DFT results

## rhombohedral Sc3In3TiSe8 (R-3m)
hybrid DFT (HSE06) results
formation energy: -1.33 eV/atom

## tetragonal SrCu2O2 (I4_1/amd)
AM05 results
remark: doubtful: it includes the strain energy of another functional's geometry
formation energy: -1.37 eV/atom

## orthorhombic Ti3MoC3 (Cmcm)
BEEF-vdW results
remark: doubtful: it includes the strain energy of another functional's geometry
formation energy: -0.69 eV/atom

## In3AlAs2Sb2 (R3m)
r2SCAN+SOC results
formation energy: -0.29 eV/atom

## orthorhombic Y2Ni2Sn (Immm)
r2SCAN+rVV10 results
formation energy: -0.61 eV/atom

## Rh4Al (I4/m)
hybrid DFT (HSE06) results
formation energy: -0.51 eV/atom

## hexagonal V2IrC (P6_3/mmc)
hybrid DFT (HSE06) results
remark: doubtful: it includes the strain energy of another functional's geometry
formation energy: -0.68 eV/atom

## monoclinic PbGeN6Br2 (Pm)
SevenNet-l3i5 (machine-learned potential) results
formation energy: 0.08 eV/atom

## Sr3Mg2Au3Sn (Amm2)
hybrid DFT (HSE06) results
remark: doubtful: it includes the strain energy of another functional's geometry
formation energy: -0.62 eV/atom

## monoclinic InAl2NAs2 (Cm)
PET-MAD-S 1.6 (machine-learned potential) results
formation energy: -0.52 eV/atom

## PtAg2 (P-3m1)
hybrid DFT (HSE06) results
remark: doubtful: it includes the strain energy of another functional's geometry
formation energy: -0.05 eV/atom

## monoclinic La5Ga2 (C2/c)
hybrid DFT (HSE06) results
remark: doubtful: it includes the strain energy of another functional's geometry
formation energy: -0.38 eV/atom

## Bi2Si3O9 (P63/m)
hybrid DFT (HSE06) results
remark: doubtful: it includes the strain energy of another functional's geometry
formation energy: -2.37 eV/atom

## monoclinic Sr2Sn3O8 (C2/m)
DFT (r2SCAN) results
formation energy: -2.35 eV/atom

## trigonal Pb2Bi2S5 (P-3m1)
DFT (LDA) results
remark: doubtful: it includes the strain energy of another functional's geometry
formation energy: -0.51 eV/atom

## triclinic Ga6PSb2As3 (P1)
DFT (LDA) results
remark: doubtful: it includes the strain energy of another functional's geometry
formation energy: -0.26 eV/atom

## monoclinic MnFeCo3PtNi2 (P2/m)
vdW-DF-cx results
remark: doubtful: it includes the strain energy of another functional's geometry
formation energy: -0.02 eV/atom

## orthorhombic ScTiNi (Pnma)
hybrid DFT (HSE06) results
remark: doubtful: it includes the strain energy of another functional's geometry
formation energy: -0.38 eV/atom

## cation-ordered orthorhombic ZnTiN2
DFT (LDA) results
remark: doubtful: it includes the strain energy of another functional's geometry
formation energy: -1.19 eV/atom

## tetragonal Ta4NbW11 (P-4m2)
r2SCAN+SOC results
formation energy: -0.08 eV/atom

## rhombohedral BaSrBiAt (R3m)
r2SCAN+D4+SOC results
remark: doubtful: it includes the strain energy of another functional's geometry
formation energy: -1.37 eV/atom

## Ag2CdSiS4 (Pmn21)
DFT (r2SCAN) results
formation energy: -0.58 eV/atom

## orthorhombic Rh6Zn5B (Immm)
hybrid DFT (HSE06) results
remark: doubtful: it includes the strain energy of another functional's geometry
formation energy: -0.47 eV/atom

## SbAsP6 (R3)
r2SCAN+D3(BJ) results
remark: doubtful: it includes the strain energy of another functional's geometry
formation energy: 0.09 eV/atom

## trigonal Co4PdNi (P3m1)
SOGGA results
remark: doubtful: it includes the strain energy of another functional's geometry
formation energy: 0.06 eV/atom

## BaBiS2F (P4/nmm)
r2SCAN+SOC results
formation energy: -1.93 eV/atom

## orthorhombic Rh2Ge (Pnma)
PET-OMat-S (machine-learned potential) results
formation energy: -0.46 eV/atom

## orthorhombic Ta5W6Mo (Immm)
DFT-PBEsol results
formation energy: -0.10 eV/atom

## monoclinic PbSn5Se5S (Cm)
DFT (LDA) results
remark: doubtful: it includes the strain energy of another functional's geometry
formation energy: -0.46 eV/atom

## orthorhombic NiGe (Pnma)
MACE-MPA-0 (machine-learned potential) results
formation energy: -0.31 eV/atom

## LuIrSn (P-62m)
hybrid DFT (HSE06) results
remark: doubtful: it includes the strain energy of another functional's geometry
formation energy: -0.95 eV/atom

## HfTiV2Ge2 (Cmcm)
DFT-PBEsol results
formation energy: -0.63 eV/atom